| Compound | Case | Method | Remark | Result |
|---|---|---|---|---|
| decomposition of surface-bound Al(CH3)3F to surface-bound Al(CH3)3 and fluorine adatom on W(110) | - | r²SCAN+rVV10//rev-vdW-DF2 | the same calculation in rev-vdW-DF2 missed its lab check; a pose with a barely broken bond is lower; only an estimate, as no saddle converged; the top lies below the separated reactants or products | forward activation barrier from the adsorbed reactant -0.02 eV |
| splitting of Mo(PF3)6* into co-products Mo(PF3)5* and PF3* on the (110) face of molybdenum | - | optB88-vdW//rev-vdW-DF2 | the same calculation in rev-vdW-DF2 missed its lab check; only an estimate, as no saddle converged; a reactant or product has no intact minimum; further bonds break past the saddle | forward activation barrier from the adsorbed reactant 0.95 eV; transition-state level on the energy profile, with the gas-phase reactant as zero 0.30 eV |
| the reaction Ru(C2H5)Cp(CO)2* → RuCp(CO)2* + C2H5* on Ru(0001) precovered with 10.1 O per nm² | 1.59 nm² cell | optB88-vdW//rev-vdW-DF2 | the same calculation in rev-vdW-DF2 missed its lab check on clean surfaces' barriers | forward activation barrier from the adsorbed reactant 0.63 eV |
| the reaction MoO2(NH)* → MoO2* + NH* on Mo/N-terminated β-Mo2N(001) | - | RPBE//rev-vdW-DF2 | - | forward activation barrier from the adsorbed reactant 1.04 eV |
| dissociation of adsorbed SiClI into SiI* and Cl* on Si-terminated Mo3Si(110) | - | optB88-vdW//rev-vdW-DF2 | the same calculation in rev-vdW-DF2 missed its lab check | forward activation barrier from the adsorbed reactant 0.51 eV |
| surface reaction COOH_ads → CO2_ads + H_ads on IrAl(110), Al/Ir termination | - | rev-vdW-DF2 | this method missed its lab check | forward activation barrier from the adsorbed reactant 0.85 eV |
| reaction CH3C* → CH3* + C* on Si-terminated TiSi(210) (axes b < c < a) | - | RPBE//rev-vdW-DF2 | - | forward activation barrier from the adsorbed reactant 2.08 eV |
| the reaction CO* → C* + O* on Si-terminated C54-TiSi2(111) | - | optB88-vdW//rev-vdW-DF2 | the same calculation in rev-vdW-DF2 missed its lab check; the surface itself rearranges; a much lower path may exist; only an estimate, as no saddle converged | forward activation barrier from the adsorbed reactant 0.97 eV; transition-state level on the energy profile, with the gas-phase reactant as zero -0.32 eV |